Calculations on CaGaIrMg in R3m, No. 160 with r²SCAN yield a calculated density of 6.092 g/cc, a mean nearest-neighbor separation of 2.662 Å, an a-axis lattice constant of 4.453 Å, a unit-cell edge length c of 15.54 Å and a ⟨dNN⟩ (Mg site, 6-fold coordination) of 2.634 Å. With r²SCAN, we obtain for NbTaV in Imma, No. 74 a calculated density of 10.76 g/cc, a mean nearest-neighbor separation of 2.738 Å, an a-axis lattice constant of 5.180 Å, a b-axis length of 5.287 Å, a unit-cell edge length c of 7.320 Å and an average bond length from V to its 6 closest atoms of 2.598 Å. Calculations on SrGa3Si in I4mm with r²SCAN yield a calculated density of 5.212 g/cc, an a-axis lattice constant of 4.543 Å and a mean radius of the first coordination shell around the gallium site of 2.598 Å. With r²SCAN, we obtain for BaHfSb2O8 in C2/m a calculated density of 5.560 g/cc, a mean nearest-neighbor separation of 1.956 Å, a b-axis length of 5.943 Å, a unit-cell edge length c of 7.986 Å, an angle β between the conventional lattice vectors a and c of 93.42 degrees and a ⟨dNN⟩ (Sb site, 4-fold coordination) of 1.875 Å. With HSE06, we obtain for B2SiGe3P2 in C2 a calculated density of 4.192 g/cc, a mean nearest-neighbor separation of 2.111 Å, an a-axis lattice constant of 11.29 Å, a b-axis length of 5.087 Å, a unit-cell edge length c of 5.083 Å and an angle β between the conventional lattice vectors a and c of 116.6 degrees. In experiments on F3Sb (Ama2), the density is 4.38 g/cm³ (288 to 298 K). With HSE06+D3, we obtain for F3Sb in Cmcm, No. 63 a calculated density of 5.049 g/cc, a mean nearest-neighbor separation of 2.080 Å, an a-axis lattice constant of 3.567 Å, a b-axis length of 8.582 Å, a unit-cell edge length c of 7.681 Å and a ⟨dNN⟩ (Sb site, 9-fold coordination) of 2.483 Å. Calculations on ScHfSnN in P63mc with r²SCAN yield a calculated density of 8.855 g/cc, a mean nearest-neighbor separation of 2.438 Å, an a-axis lattice constant of 3.270 Å, a unit-cell edge length c of 14.42 Å and a ⟨dNN⟩ (Hf site, 3-fold coordination) of 2.262 Å. With rVV10, we obtain for SeSn3Te5 in R3, No. 146 a calculated density of 6.238 g/cc, a mean nearest-neighbor separation of 3.000 Å, an a-axis lattice constant of 7.605 Å, a unit-cell edge length c of 17.11 Å and a ⟨dNN⟩ (Sn site, 6-fold coordination) of 3.079 Å.